With harmonic transition-state theory on RPBE//rev-vdW-DF2, we obtain for the TaF5* → TaF4* + F* step on Al-terminated Al3Ta(110) at a CH3 precoverage of 7.2 nm⁻² (1.4 nm² surface supercell) (remark: the layer has a lower arrangement that the search missed; the saddle has no imaginary mode on a rigid slab; the layer rearranges into a lower form than its reference; any barrier to entering the layer is left out; may be too fast, as any rise to the separated fragments isn't counted) a log10 of the reactive sticking probability at 300 °C, assuming no blocking by the layer of -23.5. Calculations on the short-circuited TiN(111)/Pca2_1-Hf0.5Zr0.5O2(001)/TiN(111) heterostructure with each electrode terminated by its Ti plane (8 cation planes thick, ordered alloy, rock-salt TiN strained to fit the film, abrupt single-domain model, polarization counted from cubic fluorite, with Nb in place of the metal of the electrode's first plane at its top interface) with spin-polarized r²SCAN+rVV10 on geometries relaxed without spin (remark: not checked against measurements) yield an energy difference between polarization states (up minus down) of -0.41 J m-2. With DFT (r2SCAN), we obtain for the boron interstitial (B_i) in alpha-quartz SiO2 (space group P3_221) (total spin moment of 0 μB in the -1 charge state and 1 μB in the -2 charge state, with a metastable structure in the -2 charge state) (remark: such energies were too low in their lab check) a vertical optical transition energy for electron ionization at q = -2 of 1.30 eV and an Eem^vert (h⁺ capture, initial q = -2) of 5.30 eV. Calculations on rutile GeO2 (P42/mnm) with Mo/(Mo+Ge) = 2.08% (7.5×10²⁰ cm⁻³) (periodic charge-neutral doping, pristine r2SCAN lattice constants, SOC not included) with LAK on r²SCAN geometries (remark: not checked against measurements) yield a dopant scattering strength for electrons 1.07 eV from the band edge at scattering vector 0.62 Å⁻¹, as rms matrix element times cell volume of 35 eV Å³. Calculations on an ordered monolayer of the thiol C6H6S (R-SH → RS* + ½ H2, R = phenyl) on bare β-Mo2N(001) (3.69 molecules per nm², 2 per cell) with rev-vdW-DF2 (remark: not checked against measurements; r2SCAN+rVV10's magnetism here may be an artefact; the uncoated surface has a lower, rebuilt form; a ring has leant over, and binds through its carbons) yield a per-molecule reaction energy ΔEr (from the uncoated surface and gaseous reactant, ΔEr < 0 favorable) of -2.53 eV and a ΔE_rxn per unit area (vs uncoated surface + gas, negative if exothermic) of -9.3 eV/nm². With hybrid DFT (HSE06), we obtain for an yttrium-for-lanthanum substitution neighboring a strontium-for-lanthanum substitution (Y_La–Sr_La) in hexagonal La2O3 (charge 0, spin 1/2, about C1 symmetry, nucleus: Y with 6 O at 2.21 to 2.47 Å, part of the defect, 2.42 Å from the atom with the most spin) (remark: a lower, rearranged state exists; the isotropic part lacks core polarization) a smallest-magnitude principal component of A(⁸⁹Y) of 10.2 MHz, an intermediate-magnitude principal value of the ⁸⁹Y hyperfine tensor of 10.5 MHz and a ⁸⁹Y principal hyperfine coupling constant (largest in magnitude) of 11.3 MHz. With rev-vdW-DF2, we obtain for H transfer to the surface (SiH3CH3* → SiH2CH3* + H*) on the Si-terminated TaSi2(10-12) slab with a preadsorbed Ta layer of 17.7 atoms nm⁻² (1.53 nm² surface supercell) (remark: this method missed its lab check on clean surfaces' barriers; the layer has a lower arrangement that the search missed; further bonds break past the saddle) an ETS − E(gas-phase reactant) of -2.57 eV and a ΔETS relative to the clean surface (gas-phase reference for both) of -1.81 eV. Calculations on the 42 In atoms in amorphous multicomponent oxide with In, Ga and Zn cations in a mole ratio of 3:1:1 (pristine structure from quench run 8) with HSE06 on r²SCAN geometries (remark: such values missed their lab check, which had only other elements; a learned potential made the glass) yield an overall mean magnitude of the ¹¹⁵In NMR quadrupolar coupling C_Q of 203 MHz, a ⟨abs(C_Q)⟩ of ¹¹⁵In over the 21 sites with 5 In–O bonds each of 212 MHz and a ⟨abs(C_Q)⟩ of ¹¹⁵In over the 19 sites with 6 In–O bonds each of 200 MHz. Calculations on a Ga atom (bonded to 4 O; 2.12 Å from the defect) at an O vacancy with one H 4.0 Å away (charge -1; as H on metal; the missing O was bonded to 1 Ga and 2 Zn; the metals nearest to the vacant site are Zn at 1.4 Å, Zn at 1.7 Å, Ga at 2.1 Å, Ga at 3.1 Å and Zn at 3.2 Å) in amorphous Ga-Zn mixed oxide with a molar Ga-to-Zn ratio of 1:2 with DFT (r2SCAN) (remark: not checked against measurements; a learned potential made the glass; metals trap two of the electrons, and in HSE06 such forms are almost never as stable as charge +1; without the cell's charged background, about 0.2 eV higher per unit of positive charge; with the core hole its sign may differ) yield a Ga 1s BE shift (initial state only) vs. mean Ga BE of the defect-free film of 0.19 eV and an initial-state Ga 1s core-level binding energy shift relative to the same atom in the defect-free structure of 0.50 eV. With hybrid DFT (HSE06), we obtain for an oxygen monovacancy neighboring a tungsten-for-hafnium substitution (V_O–W_Hf) in monoclinic HfO2 (charge -2, spin 1, on the O site with 3 Hf at a mean 2.08 Å, about C1 symmetry, nucleus: Hf with 7 O at 2.04 to 2.25 Å, 3.83 Å from the atom with the most spin) (remark: hardly checked against measurements for such a metal; the ground state is unsure; the isotropic part lacks core polarization) a ¹⁷⁷Hf principal hyperfine coupling constant (smallest in magnitude) of 5.74 MHz, a ¹⁷⁷Hf HFC principal value Aii (second largest in magnitude) of 6.26 MHz and a ¹⁷⁷Hf A-tensor eigenvalue of largest magnitude of 6.67 MHz. Calculations on a single Co adatom on Sb-substituted Cu(111) (Sb in 1/4 of the top layer) with RPBE (remark: not checked against measurements; the added element's arrangement is assumed) yield a lowest hopping diffusion barrier of 0.270 eV and an exchange-mechanism migration barrier of the adatom at the surface of 0.468 eV. With PBE0-D3(BJ)/SMD//B3LYP-D4, we obtain for the reaction H2O + Zr(OH)(OSiH3)3 → SiH3(OH) + Zr(OH)2(OSiH3)2 in aqueous solution (1 M in pure H2O, no dissociation, no explicit solvent waters) (remark: checked against only a few measurements) a reaction Gibbs energy ΔrG at 25 °C of 19.9 kJ/mol. With RPBE + harmonic transition-state theory on rescaled r²SCAN geometries and vibrations, we obtain for bromine interstitial migration in ZrN (space group Fm-3m) (resting configuration: Br substitutes for N and expels it, in Br2 gas at 1 bar, ideal dilute solution without compound formation) (remark: not checked against measurements; the small cell strains the interstitial, raising its energy; the small cell strains the saddle, raising its energy) a log10 permeability in atoms/(m·s) at 100 °C of -138.0, a log10 permeability in atoms/(m·s) at 400 °C of -68.9 and a log10 permeability in atoms/(m·s) at 800 °C of -36.8. With DFT (PBEsol), we obtain for Al diffusion in bulk hcp Ru (remark: the same calculation in r2SCAN missed its lab check) a Q = E_f + Em (E_f = 0 if no defect must form) of 5.04 eV. Calculations on O3 adsorbed on CO-precovered Rh(111) with 9.9 CO per nm² (1.01 nm² surface supercell) with optB88-vdW//rev-vdW-DF2 (remark: the same calculation in rev-vdW-DF2 missed its lab check on clean surfaces; it may split as it lands) yield a ΔE_ads (negative for stable adsorption) of -2.21 eV. With hybrid DFT (HSE06), we obtain for Y on Hf's site next to Y on Hf's site in HfSiO4 (space group I41/amd) (charge 0, spin 1, about C2h symmetry, nucleus: O with 1 Si at 1.60 Å and 2 Hf at 2.13 to 2.29 Å, 2.67 Å from the atom with the most spin, mean of 4 alike) (remark: the sign means little, as η is near 1) a nuclear quadrupole coupling constant of ¹⁷O of 2.55 MHz and an asymmetry parameter of the electric-field-gradient (EFG) tensor of 0.97. With DFT (r2SCAN), we obtain for Sb substituting for Zr in amorphous ZrB2 (avg. over sites) (remark: not checked against measurements; a learned potential made the glass; some hops differ from the host atom's; sites were chosen for an easy hop of the host's atom) a binding energy of the solute–V_Zr pair at neighbouring sites (positive = bound) of 0.44 eV and a vacancy-assisted diffusion activation energy measured from the Zr self-diffusion value (difference of migration barriers, less the binding to the vacancy) of -0.88 eV. With hybrid DFT (HSE06), we obtain for the lithium interstitial neighboring a manganese-for-gallium substitution (Li_i–Mn_Ga) in wurtzite GaN (charge 0, spin 5/2, about Cs symmetry, nucleus: Mn with 4 N at 1.99 to 2.15 Å and 1 Li at 2.31 Å, part of the defect and with the most spin) (remark: transition-metal guests' couplings missed their lab check; the orbital term is left out, and may be large) a manganese-55 hyperfine tensor eigenvalue closest to zero of -88.9 MHz, a ⁵⁵Mn A-tensor principal component (middle by magnitude) of -90.0 MHz, an A(⁵⁵Mn) principal value of largest magnitude of -91.3 MHz and a ⁵⁵Mn A_iso (core-polarisation contribution) of -223 MHz. With r²SCAN ΔSCF on r²SCAN+rVV10 geometries, we obtain for an O atom (in C9H21O3Ti; bonded to C and Ti; accepting an H bond from O; one of 3 alike) of the adsorbed product of the step O-H* + Ti(OiPr)4 → O-Ti(OiPr)3* + iPrOH on wurtzite ZnO(10-10) hydroxylated to 3.0 terminal and 3.0 bridging OH plus 3.0 adsorbed H2O per nm² (adsorbate coverage of 0.75 per nm²) (remark: not checked against measurements; the product may have lower forms) a ΔBE of O 1s with respect to O bonded to C and Ti in isolated gas-phase titanium tetraisopropoxide of -0.52 eV, an initial-state part of the O 1s shift (relative to O bonded to C and Ti in gaseous Ti(OiPr)4) of 0.20 eV and a final-state (screening) part of the O 1s shift (relative to O bonded to C and Ti in gaseous Ti(OiPr)4) of -0.72 eV. With r²SCAN+rVV10, we obtain for one O atom on free-standing monolayer 1H-MoS2 with one S vacancy in the upper face (at the transition state for passing through) (remark: bonds of the sheet break open; the guest pulls one of the sheet's atoms from its place) a strain energy of the sheet of 3.97 eV and a M_tot (spin) of 2 μ_B. With hybrid DFT (HSE06), we obtain for interstitial H near the interface of Si3N4 on the polar faces of GaN (5.0 Å into the amorphous Si3N4 from interface 1, the Ga face, (0001), of GaN against Si3N4, bonded to 1 N at charge +1, bonded to 1 Si at charge -1) (remark: one site in one model; this method missed its lab check) a Fermi contact coupling of 14N at the atom carrying the most spin, charge state 0 of 31.3 MHz. Calculations on gaseous SbF2 (name: antimony difluoride) with binary-encounter-Bethe (BEB) theory on Hartree-Fock orbitals with an ωB97M-V threshold (remark: this method missed its lab check) yield a total electron ionization (EI) cross-section maximum of 5.52 Å². With LAK with a full core hole on r²SCAN geometries, we obtain for the mean spectrum of 8 random O atoms in amorphous InGaZnO4 generated with a cooling rate of 270 K/ps (quenched structure 6, no defects, broadening of 1 eV, energy axis shifted so the ZnO peak matches experiment) (remark: not checked against measurements; a learned potential made the glass) a σ_peak of the O K-edge absorption (single peak) of 1.01 Mb. Calculations on a boron monovacancy neighboring a silicon-for-boron substitution (V_B–Si_B) in cubic BN (charge 0, spin 1, about Cs symmetry, nucleus: N with 3 B at 1.50 to 1.52 Å, 2.8 Å from the atom with the most spin, mean of 2 alike) with PBEsol on HSE06 geometries yield an a_iso(¹⁴N) of 16.7 MHz, a nitrogen-14 anisotropic hyperfine parameter (A∥ − a)/2 of 10.6 MHz, a ¹⁴N NQCC of 0.57 MHz and a N↑ − N↓ in the atom's Voronoi cell of 0.408 electrons. Calculations on an adlayer of CN on Al/Cu-terminated θ-CuAl2(101) (1.41 nm² cell) with rev-vdW-DF2 (remark: not checked against measurements; the surface itself rearranges) yield an adlayer formation energy per adsorbate at 4.3 nm⁻², from CH4(g), NH3(g) and H2(g) of 2.32 eV. Calculations on the Al(CH2)(CH3)2 + CHF3 abstraction channel of the gas-phase Al(CH3)3 + CF3 reaction with transition-state theory with Eckart tunneling on ωB97M-V//ωB97X-D3(BJ) yield a log10 of the high-pressure-limit rate constant (cm³ molecule⁻¹ s⁻¹) at 100 °C of -17.6, a log10 of the high-pressure-limit rate constant (cm³ molecule⁻¹ s⁻¹) at 200 °C of -17.0, a log10 of the high-pressure-limit rate constant (cm³ molecule⁻¹ s⁻¹) at 300 °C of -16.5 and a log10 of the high-pressure-limit rate constant (cm³ molecule⁻¹ s⁻¹) at 400 °C of -16.2. With LAK on r²SCAN geometries, we obtain for an O atom (bonded to 1 Ga and 3 Zn; 3.01 Å from the defect) at an O vacancy (charge +2; the missing O was bonded to 1 Ga and 2 Zn; nearest metals Zn at 2.2 Å, Zn at 2.3 Å, Ga at 2.7 Å, Ga at 3.1 Å and Zn at 3.3 Å) in amorphous Ga-Zn mixed oxide with a molar Ga-to-Zn ratio of 1:5 (remark: such values missed their lab check; a learned potential made the glass; includes a lasting rearrangement of the glass) a ¹⁷O quadrupolar coupling constant C_Q of -1.73 MHz. With r²SCAN on HSE06 geometries, we obtain for a silicon-for-hafnium substitution neighboring a nitrogen-for-oxygen substitution (Si_Hf–N_O) in HfZrO4 (space group Pc) (polar orthorhombic phase, Hf and Zr in alternate (001) planes, charge 0, spin 1/2, on the O site with 2 Hf and 1 Zr at a mean 2.11 Å, about C1 symmetry, nucleus: Hf with 6 O at 2.10 to 2.22 Å and 1 N at 2.25 Å, 2.25 Å from the atom with the most spin) (remark: this charge is never the stable one; the isotropic part lacks core polarization) a ¹⁷⁷Hf isotropic hyperfine parameter a_iso of -22.9 MHz and an axial part (A∥ − A_iso)/2 of the ¹⁷⁷Hf hyperfine tensor of -0.72 MHz. Calculations on an In atom (with a share of the trapped electrons; neighbours O at 2.17, 2.20 and 2.36 Å; nearest metal Zn at 2.91 Å; 2.06 Å from the defect) at an O vacancy holding one H (charge -1; as H on metal; the missing O was bonded to 2 In and 2 Zn; nearest metals Zn at 1.7 Å, Zn at 2.0 Å, In at 2.1 Å, In at 2.1 Å and In at 3.1 Å) in amorphous In-Ga-Zn oxide (In:Ga:Zn = 1:1:2) with r²SCAN ΔSCF (remark: not checked against measurements; a learned potential made the glass; it may ionize in a larger cell; metals trap two of the electrons, and in HSE06 such forms are almost never as stable as charge +1; without the cell's charged background, about 0.2 eV higher per unit of positive charge) yield a ΔEB(In 3d) with respect to the pristine-film In average of -0.53 eV. Calculations on a surface Ta atom (bonded to 2 H and 10 Ta, and to Si of the adsorbate; 0.2 Å above the adsorbate-free surface's top heavy atom) beside the adsorbed product of the step SiH4 → SiH3* + H* on clean Ta(110) surface (adsorbate coverage of 0.81 per nm²) with r²SCAN+rVV10 (remark: the product may have lower forms) yield a smallest bond length d(Ta–H) of 1.91 Å, a d_max(Ta–H) of 1.99 Å, a shortest Ta–Ta bond of 2.83 Å, a max. Ta-Ta bond distance of 3.41 Å and a d(Ta–Si_ads) of 2.62 Å. With G0W0@ωB97X-D3(BJ)//ωB97X-D3(BJ), we obtain for gaseous LaCl2(NiPr2) (name: dichloro(diisopropylamido)lanthanum) (remark: not checked against measurements) a BE of occupied level 13 (levels counted from the highest, degeneracies grouped) of 16.1 eV, a BE of occupied level 14 (levels counted from the highest, degeneracies grouped) of 16.9 eV, a BE of occupied level 15 (levels counted from the highest, degeneracies grouped) of 18.3 eV, a BE of occupied level 16 (levels counted from the highest, degeneracies grouped) of 20.0 eV, a BE of occupied level 17 (levels counted from the highest, degeneracies grouped) of 22.5 eV and a BE of occupied level 18 (levels counted from the highest, degeneracies grouped) of 22.7 eV. With DFT (r2SCAN), we obtain for an O atom (bonded to 2 Ga and 1 Zn; 2.68 Å from the defect) at an O vacancy with one H 2.8 Å away (charge -1; as H on metal; the missing O was bonded to 1 In, 1 Ga and 2 Zn; the metals nearest to the vacant site are Ga at 1.5 Å, In at 1.8 Å, Zn at 2.7 Å, Zn at 2.9 Å and Zn at 3.0 Å) in amorphous In-Ga-Zn oxide (In:Ga:Zn = 3:1:2) (remark: such values missed their lab check; a learned potential made the glass; it may ionize in a larger cell; metals trap two of the electrons, and in HSE06 such forms are almost never as stable as charge +1) a ¹⁷O quadrupolar coupling constant C_Q of 3.44 MHz and an EFG tensor asymmetry of 0.42.